Task: estimate the r²SCAN result for orthorhombic manganese iron germanide (Mn$_2$FeGe$_3$) (Cmmm).
Answer: energy of the cheapest swap of two unlike atoms 0.09 eV

Task: estimate the r²SCAN result for a (11$\bar{2}$0)-oriented surface of trigonal iron aluminum silicide (Fe$_3$AlSi$_2$) (P$\bar{3}$m1) (no spin).
Answer: surface energy 2.47 J/m²

Q: What does r²SCAN give for monoclinic ordered TiGe$_{0.5}$Si$_{0.5}$ (P2$_1$/m)?
A: The density is 5.31 g/cm³, the energy above competing phases is 15 meV/atom, the cohesive energy is 5.18 eV/atom and the states at Fermi level is 0.24 per eV per atom.

Q: What does HSE06 give for orthorhombic mercury zinc telluride (HgZn$_2$Te$_3$) (Imm2)?
A: The calculated least direct gap is 1.38 eV and the calculated band gap with spin-orbit coupling is 1.09 eV.

Q: What does r2SCAN+rVV10 give for tetragonal Co$_4$Pt intermetallic (I4/m)?
A: The volume is 11.7 Å³ per atom.

Q: What does r²SCAN give for the (10-1) surface of Ca2MgIrO6 (P21/c)?
A: The surface energy is 1.37 J/m².

Task: estimate the r²SCAN result for tetragonal FeRh$_3$Al$_4$ intermetallic (P4/mmm).
Answer: calculated band gap 0.00 eV

Task: estimate the r²SCAN result for the (110) surface of full-Heusler Fe2NbGa (Fm-3m).
Answer: adsorption energy of whole CH4 in r2SCAN -0.12 eV